Computed values

* model ruthenium native oxide, disordered RuO<sub>2</sub> on Ru(0001), OH density 3.8 per nm², reaction SiMe2(NMe2)2 → SiMe2(NMe2)* + NMe2* (SiMe2(NMe2)2 = bis(dimethylamino)dimethylsilane), 1.57 nm² cell, gas at 10 Pa: transition-state theory on rev-vdW-DF2//r2SCAN+rVV10 (remark: this method missed its lab check on sticking probabilities; includes a change of the surface's moments; includes a rearrangement of the surface; its electronic state is in doubt; one patch of a glass that a learned potential made; with estimated vibrations) log10 of the surface reaction rate constant relative to the adsorbed state, k in s⁻¹, T = 250 °C 2.1
* the asymmetric 22.6° grain boundary (13 -11 3)/(7 13 -9) (Σ13) in fluorite NiSi2: LAK + Landauer transport (remark: the same calculation in r2SCAN missed its lab check on pure metals' clean boundaries; a form of nearly equal energy has another resistance) areal resistance 3.17 fΩ m², mean probability of electron backscattering into the (13 -11 3) grain for incidence from that grain 62.5 %, mean probability of electron backscattering into the (7 13 -9) grain for incidence from that grain 63.3 %, area-normalised Landauer conductance, G/A 0.1981 ×10¹⁵ S/m²
* amorphous InGaZnO4 of low density (5.24 g/cm³), O atom (bonded to 1 In, 1 Ga and 2 Zn; 2.89 Å from the defect) at interstitial H (charge -1; as a hydroxyl; nearest metals Zn at 2.7 Å, In at 2.7 Å, Ga at 3.0 Å, Ga at 3.1 Å and In at 3.2 Å): r2SCAN (remark: not checked against measurements; a learned potential made the glass; metals trap two of the electrons, and in HSE06 such forms are almost never as stable as charge +1; includes a lasting rearrangement of the glass; without the cell's charged background, about 0.2 eV higher per unit of positive charge; with the core hole its sign may differ) initial-state chemical shift of the O 1s binding energy from its mean in the defect-free film 0.04 eV, change in the atom's initial-state O 1s binding energy on introducing the defect -0.24 eV
* hcp Ru in P6<sub>3</sub>/mmc, Ti–vacancy pair moving on the Ru sublattice, path: the lowest for long-range travel: r2SCAN migration energy 2.27 eV
* MoO<sub>2</sub>(HBr)(NH<sub>2</sub>)Br* → MoO<sub>2</sub>(NH<sub>2</sub>)Br* + HBr* on the Mo/N-terminated β-Mo<sub>2</sub>N(001) surface: r2SCAN+rVV10//rev-vdW-DF2 (remark: the same calculation in rev-vdW-DF2 missed its lab check; the barrier may be far too high, as the path may not begin at the reactant's lowest pose; no saddle, as the path falls straight to the products) maximum energy along the proposed reaction path, relative to the adsorbed reactant 2.97 eV
* A-La<sub>2</sub>O<sub>3</sub>, vacancy on the La sublattice (VLa), net spin 1 μB at charge 0 and 0 μB at charge -1, in a metastable form at charge 0: HISS (remark: the same atoms are lower as another defect; such values missed their lab check) Franck–Condon shift d<sub>FC</sub> in charge state 0, from the geometry of charge state -1 1.18 eV, Huang–Rhys factor in charge state 0, starting from the geometry of charge state -1 44, effective vibrational energy ħΩ of the charge 0 state along the 0/-1 configuration coordinate 22 meV, Franck–Condon shift d<sub>FC</sub> in charge state -1, from the geometry of charge state 0 1.30 eV, Huang–Rhys factor in charge state -1, starting from the geometry of charge state 0 44, effective vibrational energy ħΩ of the charge -1 state along the 0/-1 configuration coordinate 25 meV
* m-HfO<sub>2</sub>, Hf self-interstitial (Hf<sub>i</sub>), net spin 0 μB at charge +4 and 1 μB at charge +3: HSE06 (remark: an unsure charge correction) (4+/3+) charge transition level above the VBM 3.26 eV, (4+/3+) charge transition level below the CBM 2.46 eV
* SiI2N(C(CH3)(NCH3))(CH3) adsorbed on Ni/Si-terminated NiSi(010) (axes b < a < c): rev-vdW-DF2 smallest bond length between N of the adsorbate and Si of the surface 1.76 Å, smallest bond length between C of the adsorbate and Si of the surface 1.98 Å, smallest bond length between N of the adsorbate and Ni of the surface 2.19 Å, smallest bond length between Si of the adsorbate and Ni of the surface 2.21 Å, smallest bond length between I of the adsorbate and Si of the surface 2.73 Å, maximum C–N bond distance in the adsorbate 1.56 Å